Calculations on ZnCP₂ (I4̄2d) with r2SCAN+rVV10 yield a magnetic moment per atom of 0.0 μ_B/atom.